Compound  Symmetry  Functional  Result
RuWHf  Cmcm, #63  DFT-r2SCAN  ρ_calc 14.98 g/cm³; E_hull (compound itself excluded from the hull) 251 meV per atom; cohesive energy (E_coh) 7.20 eV/atom; DOS(E_F) 0.75 per eV per atom
Sn₂AlSe₅F  P2/m, #10  r2SCAN+rVV10  total magnetic moment per atom 0.00 μB/atom
bismuth(III) phosphate(201) surface  P2₁3, #198  DFT-r2SCAN  surface energy 0.67 J/m²
SbB₂O₂F₅  P1, #1  r2SCAN+rVV10  ρ_calc 3.41 g/cm³; E_hull (compound itself excluded from the hull) 42 meV per atom; cohesive energy (E_coh) 5.19 eV/atom